Simulation summary

formula	symmetry	theory	cell volume per atom [Å3/atom]
PtCuBe$_4$	F$\bar{4}$3m	DFT-r2SCAN	9